{"compound": "tetragonal K2TaVO6", "space_group": "P4/mmm, no. 123", "system": "under 10 GPa", "method": "PBE", "a [Å]": 3.892, "cell parameter along the c axis [Å]": 7.711, "calculated density [g/cc]": 5.774, "average nearest-neighbor distance [Å]": 2.067, "average of the 6 shortest interatomic distances from the V site [Å]": 1.917}
{"compound": "orthorhombic RhCo", "space_group": "Imma, no. 74", "method": "LDA", "remark": "doubtful", "cell volume per atom [Å3/atom]": 12}
{"compound": "rhombohedral AgYS2", "space_group": "R-3m, no. 166", "system": "using the KYS2 cell parameters", "method": "RPBE", "electron effective mass [m_e]": 0.23}
{"compound": "tetragonal MgFe2B2", "space_group": "I4/mmm, no. 139", "method": "PBEsol", "remark": "not the ground state", "calculated band gap E_g [eV]": 0.0}
{"compound": "monoclinic ZrTi3O8", "space_group": "Cm, no. 8", "system": "(100) in-plane biaxial strain of +2.4%, no out-of-plane cell relaxation", "method": "HSEsol", "calculated direct band gap [eV]": 4.351}
{"compound": "B3 aluminum arsenide", "system": "(001) in-plane biaxial strain of +1.5%, no out-of-plane cell relaxation", "method": "PBE", "average nearest-neighbor distance [Å]": 2.507, "shortest As–X distance (X in the first shell) [Å]": 2.507, "distance from arsenic to the furthest atom in its first coordination sphere [Å]": 2.507}
{"compound": "rhombohedral Li9P2N", "space_group": "R-3m, no. 166", "system": "(10-10) in-plane biaxial strain of +3%, no out-of-plane cell relaxation", "method": "PBEsol", "remark": "without LO-TO splitting", "top zone-centre optical mode [cm-1]": 617}
{"compound": "cubic Co2MoAl", "space_group": "Fm-3m, no. 225", "method": "PBEsol", "cell volume per atom [Å3/atom]": 12}
{"compound": "orthorhombic TaTi2PtSi4", "space_group": "Pmmm, no. 47", "method": "PET-OMat-S (machine-learned potential)", "cell volume per atom [Å3/atom]": 15}
{"compound": "A15 Nb3Pt", "system": "biaxially strained by +2% in the (001) plane", "experiment": "unstrained Nb3Pt (A15, Pm-3n): band gap 0 eV (a metal, no gap)", "method": "optB88-vdW", "calculated band gap E_g [eV]": 0.0}
{"compound": "monoclinic In5P2AsBi2", "space_group": "Cm, no. 8", "method": "r²SCAN+D3(BJ)", "remark": "doubtful: it includes the strain energy of another functional's geometry", "E_f [eV/atom]": -0.2}
{"compound": "PtNiGeSi", "space_group": "P21/m", "system": "+2.25% shear strain between [001] and [010]", "method": "PBE", "mean density of states in a window of roughly ±0.2 eV centred on E_F [states/eV per atom]": 0.372, "strain-induced change in total energy [meV per atom]": 1.391, "shear stress [GPa]": 1.323}
{"compound": "rhombohedral InScN2", "space_group": "R3m, no. 160", "method": "PET-OMat-S (machine-learned potential)", "lowest zone-center optical phonon frequency (negative if imaginary) [cm-1]": 105.6}
{"compound": "tetragonal K2NiO2", "space_group": "I4/mmm, no. 139", "system": "biaxially strained by -2% in the (001) plane", "method": "PBEsol", "maximum atom-resolved spin moment [μB]": 1.201, "strain-induced change in total energy [meV per atom]": 3.286, "⟨σ_∥⟩ (tension positive) [GPa]": -1.255}
{"compound": "CdHgS2", "space_group": "P-4m2", "system": "on the lattice of CdHgSe2", "method": "PBEsol", "lowest zone-center optical phonon frequency (negative if imaginary) [cm-1]": 38.30}
{"compound": "tetragonal CdPbSe2", "space_group": "P-4m2, no. 115", "method": "PBEsol", "lowest zone-center optical phonon frequency (negative if imaginary) [cm-1]": 30.70}
{"compound": "monoclinic Y2MgZrO6", "space_group": "P21/c, no. 14", "system": "using the Y2CdZrO6 cell parameters", "method": "PBE", "average nearest-neighbor distance [Å]": 2.153, "average of the 4 shortest interatomic distances from the Mg site [Å]": 2.115}
{"compound": "trigonal VSn2S6", "space_group": "P-3m1, no. 164", "method": "rev-vdW-DF2", "spin polarization P close to the Fermi level [%]": 84.34, "maximum atom-resolved spin moment [μB]": 1.148}
{"compound": "rhombohedral Sc4Al3N7", "space_group": "R3m, no. 160", "method": "PBEsol", "E_f [eV/atom]": -1.7}
{"compound": "4H-tin(IV) sulfide", "method": "r²SCAN+D3(BJ)", "cell volume per atom [Å3/atom]": 23}
{"compound": "wurtzite indium(III) nitride", "space_group": "P63mc, no. 186", "system": "(0001) in-plane biaxial strain of +2.4%, no out-of-plane cell relaxation", "experiment": "unstrained InN (wurtzite, P63mc): band gap 0.7 eV (298 K, approximate)", "method": "SCAN", "remark": "doubtful: the gap is so narrow that the bands may be crossed or inverted", "calculated direct band gap [eV]": 0.038}
{"compound": "cubic BaCaFeH6", "space_group": "F-43m, no. 216", "method": "SevenNet-0 (machine-learned potential)", "bulk modulus B [GPa]": 39}
{"compound": "hexagonal diamond tin", "space_group": "P63/mmc, no. 194", "experiment": "Sn (I41/amd): shear modulus 20.8 GPa (polycrystal, rolled), Young's modulus 55 GPa (298 K)", "method": "PBE", "mean density of states in a window of roughly ±0.2 eV centred on E_F [states/eV per atom]": 0.055, "isotropic shear modulus μ (Hill approximation) [GPa]": 21.25, "polycrystalline Young's modulus (Hill) [GPa]": 53.34, "elastic stiffness constant C11 [GPa]": 67.38, "elastic stiffness constant C12 [GPa]": 24.14, "elastic stiffness constant C13 [GPa]": 16.30}
{"compound": "rhombohedral Al2CS", "space_group": "R3m, no. 160", "system": "biaxially strained by -3.6% in the (0001) plane", "method": "PBE", "strain-induced change in total energy [meV per atom]": 37.01, "⟨σ_∥⟩ (tension positive) [GPa]": -11.20}